Computed values

[optB86b-vdW] Ag1 Ga1 Se2 (P4̄m2): elastic constant C44 = 18.84 GPa, Poisson's ratio (Hill average) = 0.372, longitudinal speed of sound in a polycrystal = 3.704 km/s, transverse speed of sound in a polycrystal = 1.674 km/s, elastic Debye temperature = 192.2 K [experimental value: Ag1 Ga1 Se2 (chalcopyrite, I-42d): Debye temperature = 156 K]
[PET-OMat-S (machine-learned potential)] MgGa6Al (P4/mmm): elastic constant C44 = 5.61 GPa, Poisson's ratio (Hill average) = 0.425, longitudinal speed of sound in a polycrystal = 3.280 km/s, transverse speed of sound in a polycrystal = 1.186 km/s, elastic Debye temperature = 151.6 K
[SevenNet-0 (machine-learned potential)] Pd1 Sr5 (P4/mmm): elastic constant C44 = 5.03 GPa, Poisson's ratio (Hill average) = 0.319, longitudinal speed of sound in a polycrystal = 2.703 km/s, transverse speed of sound in a polycrystal = 1.393 km/s, elastic Debye temperature = 131.8 K
[GAM] ZnPd2In (Fm-3m): elastic constant C44 = 77.17 GPa, Poisson's ratio (Hill average) = 0.339
[MACE-MPA-0 (machine-learned potential)] C4 Co1 Mg1 N4 Se4 (I4̄): elastic constant C44 = 6.63 GPa, Poisson's ratio (Hill average) = 0.286, longitudinal speed of sound in a polycrystal = 2.431 km/s, transverse speed of sound in a polycrystal = 1.331 km/s, elastic Debye temperature = 152.9 K
[PET-OMAD-S (machine-learned potential)] Au1 Cd1 Sc1 (P4/mmm): elastic constant C44 = 42.70 GPa, Poisson's ratio (Hill average) = 0.357
[PET-OMat-S (machine-learned potential)] Co1 Cu4 Ni2 Pt1 (I4mm): elastic constant C44 = 94.75 GPa, Poisson's ratio (Hill average) = 0.343, longitudinal speed of sound in a polycrystal = 4.864 km/s, transverse speed of sound in a polycrystal = 2.381 km/s, elastic Debye temperature = 348.0 K
[PET-OMat-S (machine-learned potential)] Cu1 In1 Ni2 Sb1 (P3m1): elastic constant C44 = 44.37 GPa, Poisson's ratio (Hill average) = 0.322, longitudinal speed of sound in a polycrystal = 4.477 km/s, transverse speed of sound in a polycrystal = 2.294 km/s, elastic Debye temperature = 302.2 K
[PET-OMAD-S (machine-learned potential)] BaPdSiGe2 (I4mm): elastic constant C44 = 52.87 GPa, Poisson's ratio (Hill average) = 0.272, longitudinal speed of sound in a polycrystal = 4.422 km/s, transverse speed of sound in a polycrystal = 2.474 km/s, elastic Debye temperature = 299.6 K
[r²SCAN] Br2 I1 K1 (P6₃/mmc): elastic constant C44 = -0.42 GPa
[PBEsol] In4 N1 Sb3 (I4̄2m): elastic constant C44 = 26.92 GPa, Poisson's ratio (Hill average) = 0.330, longitudinal speed of sound in a polycrystal = 3.700 km/s, transverse speed of sound in a polycrystal = 1.862 km/s, elastic Debye temperature = 203.6 K
[CHGNet 0.3.0 (machine-learned potential)] Al1 F6 Ni1 Tl1 (P312): elastic constant C44 = 9.35 GPa, Poisson's ratio (Hill average) = 0.328, longitudinal speed of sound in a polycrystal = 3.450 km/s, transverse speed of sound in a polycrystal = 1.744 km/s, elastic Debye temperature = 231.2 K
[MACE-MPA-0 (machine-learned potential)] Mn1 S6 Ti3 (R3̄): elastic constant C44 = 37.53 GPa, Poisson's ratio (Hill average) = 0.173, longitudinal speed of sound in a polycrystal = 5.684 km/s, transverse speed of sound in a polycrystal = 3.575 km/s, elastic Debye temperature = 446.0 K
[PET-OMAD-S (machine-learned potential)] Li1 Lu1 Sn2 (P4/nmm): elastic constant C44 = 32.59 GPa, Poisson's ratio (Hill average) = 0.277, longitudinal speed of sound in a polycrystal = 3.354 km/s, transverse speed of sound in a polycrystal = 1.862 km/s, elastic Debye temperature = 219.6 K
[EAM (force field)] Ta7Mo (I4/mmm): elastic constant C44 = 88.08 GPa, Poisson's ratio (Hill average) = 0.338, longitudinal speed of sound in a polycrystal = 4.282 km/s, transverse speed of sound in a polycrystal = 2.117 km/s, elastic Debye temperature = 271.8 K
[MACE-MPA-0 (machine-learned potential)] Mn2NiGa3 (P4/mmm): elastic constant C44 = 78.54 GPa, Poisson's ratio (Hill average) = 0.326, longitudinal speed of sound in a polycrystal = 4.997 km/s, transverse speed of sound in a polycrystal = 2.539 km/s, elastic Debye temperature = 356.7 K
[PET-OMAD-S (machine-learned potential)] La4ZrN5 (I4/m): elastic constant C44 = 33.28 GPa, Poisson's ratio (Hill average) = 0.391, longitudinal speed of sound in a polycrystal = 5.136 km/s, transverse speed of sound in a polycrystal = 2.173 km/s, elastic Debye temperature = 285.9 K
[MACE-MPA-0 (machine-learned potential)] Mg3Co4Ga (P4/mmm), on the lattice of Mg3Rh4Ga: elastic constant C44 = 56.62 GPa, Poisson's ratio (Hill average) = 0.275, longitudinal speed of sound in a polycrystal = 4.172 km/s, transverse speed of sound in a polycrystal = 2.324 km/s, elastic Debye temperature = 312.9 K
[MACE-MPA-0 (machine-learned potential)] La2 O2 Sn1 (I4/mmm): elastic constant C44 = 23.35 GPa, Poisson's ratio (Hill average) = 0.283, longitudinal speed of sound in a polycrystal = 4.353 km/s, transverse speed of sound in a polycrystal = 2.396 km/s, elastic Debye temperature = 277.2 K
[SevenNet-l3i5+D3(BJ) (machine-learned potential)] Ba3Mg2Cu2As4 (P-3m1), on the lattice of Ba3Mg2Cu2Sb4: elastic constant C44 = 16.04 GPa, Poisson's ratio (Hill average) = 0.160
[rev-vdW-DF2] Hf2 Se6 Sn1 (P3̄1m): elastic constant C44 = 10.00 GPa, Poisson's ratio (Hill average) = 0.262
[PET-OMat-S+D3(BJ) (machine-learned potential)] Ca4As2ClI (R-3m): elastic constant C44 = 21.64 GPa, Poisson's ratio (Hill average) = 0.243, longitudinal speed of sound in a polycrystal = 4.279 km/s, transverse speed of sound in a polycrystal = 2.491 km/s, elastic Debye temperature = 271.9 K
[PET-MAD-S 1.6+D3(BJ) (machine-learned potential)] La2Se2HF (P-6m2): elastic constant C44 = 42.78 GPa, Poisson's ratio (Hill average) = 0.262, longitudinal speed of sound in a polycrystal = 4.649 km/s, transverse speed of sound in a polycrystal = 2.639 km/s, elastic Debye temperature = 320.5 K
[MACE-MPA-0 (machine-learned potential)] SrTlB2O6 (R-3): elastic constant C44 = 25.68 GPa, Poisson's ratio (Hill average) = 0.346, longitudinal speed of sound in a polycrystal = 4.583 km/s, transverse speed of sound in a polycrystal = 2.224 km/s, elastic Debye temperature = 311.9 K